Calculated properties

Within r²SCAN ΔSCF on r²SCAN+rVV10 geometries, an N atom (in a molecule with no bond to the surface; bonded to 3 C and Al) of intact adsorbed AlH3(NMe3) on (101) surface of α-cristobalite SiO2 with a single-silanol density of 4.9 nm⁻² (adsorption density 0.61 nm⁻²) (remark: not checked against measurements) is found to have a core-level N 1s binding-energy shift (relative to N bonded to 3 C and Al in gaseous AlH3(NMe3)) of 0.18 eV, an initial-state part of the N 1s shift (relative to N bonded to 3 C and Al in gaseous AlH3(NMe3)) of 0.82 eV and a final-state (screening) part of the N 1s shift (relative to N bonded to 3 C and Al in gaseous AlH3(NMe3)) of -0.64 eV. The reaction Zn-O + NH3 → Zn-NH2 + H-O of one molecule with one Zn-O bond in amorphous ZnSnO3 (at one 2.01 Å bond picked for a low transition state, with the attacked Zn bonded to 4 O, and the leaving O to 2 Sn and 1 Zn at angles of 98° and 132° to the bond, in the product) was studied in r²SCAN+rVV10 (remark: a learned potential made the glass; other bonds change too), where its distance of the departing oxygen atom from the attacked zinc atom equals 3.64 Å, its distance of the molecule's nitrogen atom from the attacked zinc atom equals 1.98 Å, its r(N_mol···H_transferred) equals 3.15 Å and its distance between the leaving O and the transferred H equals 0.98 Å. Within HSE06 on r²SCAN geometries, a Zn atom (bonded to 4 O; 3.16 Å from the defect) at interstitial H (charge -1; as H on metal; nearest metals Zn at 1.6 Å, Zn at 1.6 Å, Zn at 2.8 Å, Zn at 2.9 Å and Zn at 3.2 Å) in amorphous Ga-Zn-O with Ga:Zn = 1:5 (remark: such values missed their lab check; a learned potential made the glass; usually not the lowest form at this charge; includes a lasting rearrangement of the glass; the sign means little, as η is near 1) is found to have a C_Q(⁶⁷Zn) of -15.6 MHz. A Zn atom (neighbours O at 1.92, 1.96, 2.00, 2.17 and 2.43 Å; nearest metal Zn at 2.92 Å; 2.42 Å from the defect) at interstitial H (charge +1; as a hydroxyl; nearest metals Zn at 2.4 Å, Zn at 2.5 Å, In at 2.6 Å, Zn at 2.6 Å and Zn at 3.0 Å) in amorphous In-Zn-O with In:Zn = 2:1 was studied in LAK on r²SCAN geometries (remark: such values missed their lab check; a learned potential made the glass), where its C_Q(⁶⁷Zn) equals 34.0 MHz and its asymmetry parameter η of the electric field gradient tensor equals 0.51.